- a-InGaZnO4 model prepared by cooling at 3 K/ps, O atom (bonded to 1 In, 1 Ga and 1 Zn; 2.66 Å from the defect) at an O vacancy holding one H (charge -1; as H on metal; the missing O was bonded to 2 Ga and 1 Zn; nearest metals Zn at 1.4 Å, Ga at 1.4 Å, Ga at 2.0 Å, Zn at 3.4 Å and Zn at 3.7 Å): HSE06 on r²SCAN geometries (remark: such values missed their lab check; a learned potential made the glass; it may ionize in a larger cell; metals trap two of the electrons, and in HSE06 such forms are almost never as stable as charge +1) NQCC C_Q for ¹⁷O 5.45 MHz